Calculated properties

Q: What does r²SCAN give for an O atom (bonded to 2 In and 2 Zn at 2.03 to 2.16 Å) in a-InGaZnO (In:Ga:Zn = 1:3:6) (defect-free, quenched sample 6) (remark: such values missed their lab check; a learned potential made the glass; the sign means little, as η is near 1)?
A: The ¹⁷O quadrupolar coupling constant C_Q is 3.18 MHz and the electric field gradient asymmetry parameter is 0.98.

Q: What does HISS give for C_O with added H near the a-HfO₂/a-InGaZnO₄ interface (6.1 Å into the amorphous InGaZnO4 from interface 1) (remark: one site in one model; shallow levels aren't counted; the passivant doesn't stay bonded at the defect; includes a wider rearrangement of the stack; its depth differs with its charge)?
A: The thermodynamically stable charge state for all Fermi levels in the gap of amorphous InGaZnO₄ is 7 e.

Task: estimate the r²SCAN result for an O atom (bonded to 3 Ga at 1.84 to 1.89 Å) (the higher in coupling of 2 such) in indium gallium oxide (amorphous, 1 In per 5 Ga) (defect-free, quenched sample 8) (remark: such values missed their lab check; a learned potential made the glass).
Answer: ¹⁷O quadrupolar coupling constant C_Q 4.76 MHz and electric field gradient asymmetry parameter 0.37

Q: What does ωB97M-V/C-PCM//B3LYP-D4 give for aqueous Ge–N bond cleavage by H2O in GeF₃-NH₂ (oxidized Ge nitride surface cluster) (3 further explicit waters, in pure water, associative path) (remark: this method missed its lab check)?
A: The Gibbs free energy barrier at 25 °C (largest rise from the reactants or any preceding minimum) is 84.7 kJ/mol and the lg(k/s⁻¹) per bond from Eyring theory in pure H2O at 25 °C is -2.0.

Q: What does a mean-field microkinetic model on rev-vdW-DF2 (worse than guessing on published processes) give for thermal ALD of PtSi on Si-terminated PtSi(011) (axes b < a < c) from Pt(MeCp)(CH3)3, then SiH3N(CH3)2 (doses: 10 Pa for 2 s then 100 Pa for 10 s, with 5 s purges) (remark: this model missed its lab check; growth from the precursor alone may be false; the model has no sink for the precursor's carbon, so any that stays limits growth; saturation is unsure, as dense layers rebuild the surface; no growth of PtSi; that may be false, as this functional puts deposition too far uphill)?
A: The net growth per cycle (GPC) of Pt at 100 °C is 0.00 atoms/nm² and the net growth per cycle (GPC) of Si at 100 °C is 0.00 atoms/nm².

Q: What does HSE06 on r²SCAN geometries give for Li interstitial at the Ga-core Lomer dislocation in GaP (F4̄3m, no. 216) (Burgers vector 1/2⟨110⟩, line along ⟨110⟩, glide plane (001), core structure: 5/7 ring, one defect per 15.4 Å of line) (remark: not checked against measurements; the crystal between the cell's cores is strongly sheared)?
A: The stable q (core site, E_F − E_V = E_g/2) is 1 e and the ground-state charge of the defect in bulk material away from the dislocation, E_F at the middle of the band gap is 1 e.

Task: estimate the rev-vdW-DF2 result for a single H-for-Al substitution 2.1 Å under the mixed Al–Ru termination of RuAl(110) (H sits at the side of the vacancy, whose formation is included) (remark: this method missed its lab check on pure metals; metastable, as a structure with a displaced host atom lies over 1 eV lower).
Answer: substitution energy E_sub, H on Al site, μ_H = ½ μ(H₂, gas), μ_Al = μ(bulk Al) 3.57 eV and energy of segregation from the corresponding site 4.2 Å deep to this site (negative if favorable) -0.35 eV

Task: estimate the DD-PBE0 on HSE06 geometries result for Ti_Zr in monoclinic ZrO₂ (P2₁/c, no. 14) (charge -1, spin 1/2, about C1 symmetry, nucleus: Zr with 7 O at 2.08 to 2.27 Å, 3.45 Å from the atom with the most spin) (remark: not checked against measurements).
Answer: quadrupolar coupling constant of ⁹¹Zr -18.4 MHz

Task: estimate the r²SCAN result for an O atom (bonded to 1 Ga and 3 Zn; 2.96 Å from the defect) at an O vacancy (charge 0; the missing O was bonded to 1 Ga and 3 Zn; nearest metals Zn at 1.7 Å, Zn at 1.8 Å, Zn at 1.9 Å, Ga at 3.0 Å and Zn at 3.2 Å) in gallium zinc oxide (amorphous, 1 Ga per 2 Zn) (remark: such values missed their lab check; a learned potential made the glass; includes a lasting rearrangement of the glass).
Answer: ¹⁷O quadrupolar coupling constant C_Q 4.31 MHz and electric field gradient asymmetry parameter 0.35

Q: What does PBE0-D3(BJ)//ωB97X-D3(BJ) give for the gas-phase dissociative electron attachment e⁻ + LaH(tBu)2 → La(tBu)2 + H⁻ (remark: not checked against measurements)?
A: The minimum energy thermochemically required for the reaction at 0 K is 2.20 eV.

Task: estimate the optB88-vdW//rev-vdW-DF2 result for the dissociation of adsorbed H₂O into adsorbed OH and H on the Ru(0001) surface precovered with 1.9 MeCp ligands per nm² (1.59 nm² cell) (remark: not checked against measurements).
Answer: energy of reaction with all species adsorbed separately -0.62 eV

Task: estimate the ωB97M-V/C-PCM//B3LYP-D4 result for the aqueous cleavage of the Si-O bond of Si(OH)2-O in the ring Si(OH)2O(SiH2O) (a cluster model of strained SiO2) by water (helped by NH3) (3 further explicit waters, etchant at 1 mol/L, associative path) (remark: this method missed its lab check).
Answer: Gibbs energy change ΔG for forming the prereaction complex from the separated reactants at 25 °C 9.9 kJ/mol, relative Gibbs energy of TS1 (Si-O bond forming and H transfer, 25 °C, separated reactants taken as zero) 23.5 kJ/mol, Gibbs energy of the addition intermediate at 25 °C measured from the isolated reactants -23.7 kJ/mol, ΔG_TS2 relative to the free reactants (Si-O breaking, T = 25 °C) -17.8 kJ/mol and G(product complex) − G(separated reactants) at 25 °C -79.1 kJ/mol

Task: estimate the r²SCAN result for bismuth segregated at the Cu(111)∥Al-terminated wz-AlN(0001) coincidence interface (one solute atom per 0.72 nm², matched at 13:9 surface cells, rotated by 13.9°, AlN strained by -2.2% and -2.2%) (remark: not checked against measurements; an idealized interface, with no sites tried inside the AlN).
Answer: segregation energy at the most stable site, relative to a substitutional site in bulk Cu (negative = favorable segregation) -0.90 eV

Task: estimate the r²SCAN result for the recoil ejection of Al from the surface of fluorinated α-Al2O3(0001), with 5.1 terminal F and 5.1 bridging F per nm² (kick along the outward normal to the Al atom, which has 5 Al-O and 1 Al-F bonds to the surface and lies 3.24 Å below the highest atom, 1.37 nm² cell at 0 K).
Answer: average Al-O bond length to the surface before the kick 1.87 Å, Al–F bond length to the surface before the recoil 1.90 Å, initial Bader charge of the Al recoil atom 2.51 e, average net atomic charge (Bader) per F atom bonded to it before the recoil is applied -0.92 e and average net atomic charge (Bader) per O atom bonded to it before the recoil is applied -1.66 e

Task: estimate the rev-vdW-DF2 with HSE06 band edges result for Nb_Ga in GaAl₇N₈ (Cm, no. 8) (an ordered alloy, with the pure elements as reservoirs) (remark: not checked against measurements).
Answer: defect formation energy at mid-gap 1.09 eV and q minimizing the formation energy E_f(q) at E_F = E_g/2 above the VBM 2 e

Task: estimate the PBEsol on r²SCAN geometries result for the recoil ejection of Cl from the surface of amorphous HfO₂ with 2 Cl substituted for each O at 0.8 per nm², from the bare surface (kick along the outward normal to the Cl atom, which has 2 Cl-Hf bonds to the surface and lies 0.44 Å below the highest atom, 1.19 nm² cell at 0 K) (remark: not checked against measurements; a learned potential made the glass).
Answer: energy cost of removing a neutral chlorine atom with all atomic positions fixed 5.90 eV

Q: What does r²SCAN give for polar orthorhombic (Pca21) Hf0.5Zr0.5O2 with Lu on 6.25% of the cation sites and compensating vacancies on 1.56% of the O sites ((001) film at -2% biaxial strain, one quasi-random Hf15Zr15Lu2O63 cell, uniform polarization reversal with oxygen crossing the cation planes, through Pbcm) (remark: the same calculation in r2SCAN+rVV10 missed its lab check; real films switch at far lower fields)?
A: The intrinsic E_c from the steepest slope of the path (forward) is 20.0 MV/cm and the intrinsic switching field from the maximum slope of the energy path, backward is 18.9 MV/cm.

Task: estimate the DD-PBE0 on HSE06 geometries result for a nearest-neighbor Ge_Al–Sc_Al pair in wurtzite AlN (charge 0, spin 1/2, about C1 symmetry, nucleus: N with 3 Al at 1.88 to 1.91 Å and 1 Ge at 1.93 Å, 1.93 Å from the atom with the most spin) (remark: this charge is never the stable one).
Answer: isotropic ¹⁴N hfcc 43.8 MHz, ¹⁴N anisotropic hyperfine constant b (A∥ = a + 2b) 3.49 MHz, ¹⁴N quadrupole coupling constant e²qQ/h 1.71 MHz and local spin population from Voronoi analysis 0.086 electrons

Q: What does r²SCAN molecular dynamics give for one impact of a neutral 25 eV Ar atom on α-quartz SiO₂(0001), geminal silanol density 9.7 nm⁻², loaded with 2.8 nm⁻² HF (incident along the normal, on a line that passes 1.49 Å from H 2.4 Å above the top and 1.65 Å from O 1.6 Å above the top, slab at 0 K) (remark: not checked against measurements; a longer run might end differently; one trajectory, not a mean)?
A: The number of the slab's bonds left broken between the atoms that remain, after relaxing is 0.00 and the post-relaxation number of new bonds between the remaining slab atoms is 0.00.

Task: estimate the PBEsol on r²SCAN+rVV10 geometries result for a shorted capacitor of polar (Pca21) Hf0.5Zr0.5O2 (111) between Ir(111) electrodes (6 cation planes thick, ordered alloy, fcc Ir strained to fit the film, abrupt single-domain model, polarization counted from cubic fluorite, with 1 O removed for each outermost cation at its top interface, polarized toward the top interface) (remark: not checked against measurements; includes any change in the interface's reconstruction).
Answer: uncorrected oxygen removal energy at the stoichiometric interface with respect to O₂ at 0 K 3.51 eV per O removed

Task: estimate the rev-vdW-DF2 result for the band of the scissor of CH2 bonded to C and three Mo (one mode per cell) at the reacting site after the step ZnEt2 → ZnEt* + Et* on bare molybdenum (110) substrate (1.1 nm² cell) (remark: such values missed their lab check in r2SCAN+rVV10; the product may have lower forms).
Answer: harmonic frequency 1272 1/cm

Task: estimate the HSE06 + one-dimensional multiphonon theory result for Te_O in bixbyite In₂O₃ (net spin 0 μB at charge +4 and 1 μB at charge +3) (remark: it has rearranged away from the named sites; one charge is never the lowest (negative U); from an extrapolated curve; such values missed their lab check badly, and real capture can be far faster).
Answer: direct multiphonon electron capture cross-section at 300 K, charge state +4 5.5e-14 cm², direct multiphonon electron capture cross-section at 150 K, charge state +4 3.5e-14 cm², direct multiphonon electron capture cross-section at 450 K, charge state +4 5.9e-14 cm², direct multiphonon rate coefficient for electron capture at T = 300 K into the defect with initial charge q = +4 1.4e-06 cm³/s and E_a of the electron capture cross section around 300 K, defect initially in charge state +4 0.01 eV

Q: What does r²SCAN give for Fe diffusing by the vacancy mechanism in RhSi (Pnma, no. 62) (on Rh's site, paired with a vacancy of Rh, axes b < a < c)?
A: The Q_Bader(Fe), lowest-energy state is 0.26 e, the Fe magnetic moment in the lowest-energy configuration is 2.40 μB, the ΔV_rel (ground state) is -6.0 Å3, the closest Fe-Si contact in the lowest-energy structure is 2.38 Å and the closest Fe-Rh contact in the lowest-energy structure is 2.76 Å.

Task: estimate the HSE06 on r²SCAN geometries result for a 3C-SiC crystal (F-43m) with 3.0×10²¹ selenium atoms per cubic centimeter incorporated on 6.25% of its carbon sites (periodic array of neutral dopants, at the undoped r2SCAN lattice, no spin-orbit coupling) (remark: not checked against measurements; the Fermi level is uncertain).
Answer: E_F relative to the CB edge 1.209 eV